Simulation summary

| formula | space group | case | theory | remark | result |
|---|---|---|---|---|---|
| tetragonal Pt₅CuP | P4/mmm, #123 | neutral Pt vacancy defect (Vac_Pt) (12-fold site), 28-atom cell | r2SCAN | - | mean outward shift of the defect site's first shell of neighbours -0.040 Å; largest shift of a host atom 0.055 Å |
| orthorhombic Ru₄Ni | Immm, #71 | (0 1 0) face, 5.5 Å film | optB86b-vdW | - | calculated band gap 0.00 eV |
| trigonal Cd₄Zn₂S₃Te₃ | P3m1, #156 | neutral O interstitial (Oᵢ), 36-atom cell, from the pure elements | r2SCAN | - | formation energy -0.14 eV |
| hexagonal V₄InC₂As | P6̄m2, #187 | (112̄0) face, 4.5 Å film | PBEsol | - | work function 4.30 eV |
| orthorhombic dibarium silicide | Pnma, #62 | (0 0 1) face, 10.0 Å film | optB88-vdW | doubtful: it includes the strain energy of another functional's geometry | surface energy 0.50 J/m² |
| Sr2YTaO6 | P21/c | Ru substituting for Ta, 1 in 4 | HSE06 | doubtful: differences from other cells or methods may come from unequal k-meshes, smearings or other settings | largest spin moment on one atom 1.879 μB |
| hexagonal nickelous chloride | P6₃mc, #186 | 2D slab, 1 layer | MS2 | - | hole mass (harmonic mean over directions) 0.831 m_e; largest spin moment on one atom 1.597 μB |
| trigonal Pd₂Au₃In₃ | P31m, #157 | - | r2SCAN | - | density of states within about 0.4 eV of the Fermi level 0.229 states/eV per atom |
| tetragonal Ca₂GaBi₄ | I4/mmm, #139 | neutral Ca vacancy defect (Vac_Ca), 28-atom cell | PBEsol | - | density of states within about 0.4 eV of the Fermi level 0.470 states/eV per atom |
| AuCu4In | F-43m | Ag substituting for In, 1 in 4 | WC | doubtful: it includes the strain energy of another functional's geometry | substitution energy 0.43 eV |
| WMoS₂Se₂ | - | As substitutional on S (As_S) (next to 2 Mo and 1 W) in a sheet, 1 in 12 | r2SCAN | - | lattice constant a 3.260 Å; lattice constant b 5.648 Å; height between the outermost atoms 3.416 Å; mean distance from the doped site to its 3 nearest neighbours 2.551 Å; change in area per atom 0.683 % |
| cubic CsKSiH₆ | F4̄3m, #216 | (1 1 0) face, 5.7 Å film | HSE06 | - | calculated smallest direct gap 3.247 eV |
| LiCrBr₄ | - | 2D slab | HISS | - | electron affinity 4.94 eV |
| Mg3PdGa2Al3 | P-62m | - | PET-OMat-S (machine-learned potential) | - | elastic constant C44 27.25 GPa; Poisson's ratio (Hill average) 0.359; longitudinal speed of sound in a polycrystal 4.846 km/s; transverse speed of sound in a polycrystal 2.271 km/s; elastic Debye temperature 289.4 K |
| CsReF6 | R-3 | (11-20) surface, 8.0 Å film | HISS | - | electron affinity 5.20 eV |
| orthorhombic Sr₂TaNb₄CO₈ | Fmm2, #42 | middle pair | optB88-vdW | - | density of states within about 0.4 eV of the Fermi level 0.207 states/eV per atom |
| iridium(IV) oxide | - | slab cut parallel to the (100) plane, about 9 Å thick | LDA | - | density of states within about 0.2 eV of the Fermi level 0.660 states/eV per atom |
| HfV6Ga6 | Immm | - | BEEF-vdW | - | density of states within about 0.4 eV of the Fermi level 0.870 states/eV per atom |
| Ruddlesden-Popper Ba2SnO4 | I4/mmm | Pb substituting for Sn, 1 in 5 | HSE06 | - | substitution energy 2.89 eV |
| rhombohedral La₃SO₃ | R3̄, #148 | neutral Cu interstitial (Cuᵢ), 28-atom cell | optB88-vdW | doubtful | net spin moment of the cell 0.116 μB; largest spin moment on one atom 0.007 μB |
| magnesium aluminium oxide spinel | Fd3̄m, #227 | Ti substitutional on Al (Ti_Al), 1 in 16 | PET-OMat-S+D3(BJ) (machine-learned potential) | - | substitution energy 0.96 eV |
| HfTiO4 | Pnc2 | neutral O vacancy (next to 1 Hf and 2 Ti), 24-atom cell, from the pure elements | AM05 | doubtful: it includes the strain energy of another functional's geometry | formation energy 6.14 eV |
| cubic Mg₄AlTaO₈ | F4̄3m, #216 | Mo substitutional on Ta (Mo_Ta), 1 in 4 | r²SCANh | doubtful: the run may have ended in a false, metastable or unconverged electronic or spin state | calculated widest gap near the Fermi level 2.859 eV; calculated gap between filled and empty levels 0.000 eV |
| monoclinic NdY₃S₆ | P2₁/m, #11 | - | PBEsol | - | formation energy -2.16 eV per atom |
| orthorhombic Cs₂ZnS₂ | Ibam, #72 | Rb substitutional on Cs (Rb_Cs), 1 in 12 | r2SCAN | - | lattice constant a 7.252 Å; lattice constant b 13.87 Å; lattice constant c 6.381 Å; mean distance from the doped site to its 10 nearest neighbours 3.612 Å; change in volume per atom -0.801 % |
| trigonal LiAgMn₂TiSe₆ | P312, #149 | - | WC | - | density of states within about 0.4 eV of the Fermi level 0.506 states/eV per atom; spin polarisation near the Fermi level 42.56 %; largest spin moment on one atom 3.772 μB |
| tetragonal Zr₂AgIn | I4/mmm, #139 | Ga substitutional on In (Ga_In), 1 in 8 | r²SCAN+rVV10 | - | substitution energy -0.25 eV |
| Y2SnTe4 | C2/m | - | r2SCAN | - | calculated smallest direct gap 1.231 eV |
| orthorhombic Ti₂N₂S | Cmc2₁, #36 | (0 1 0) face, 5.9 Å film | optPBE-vdW | doubtful: it includes the strain energy of another functional's geometry | surface energy 1.31 J/m² |
| orthorhombic Ir₄Ni₂Pd₃ | Immm, #71 | - | r2SCAN | - | mean distance from Pd to its 12 nearest neighbours 2.693 Å |
| orthorhombic GdSI | Pmmn, #59 | 2D slab, 1 layer | HSE06+D3(BJ) | doubtful: it includes the strain energy of another functional's geometry | formation energy -2.12 eV per atom |
| tetragonal Pt₂AgGa₂ | P4/mbm, #127 | neutral Pt on the Ag site (Pt_Ag), 30-atom cell, from the pure elements | mBEEF | doubtful: it includes the strain energy of another functional's geometry | formation energy 0.16 eV |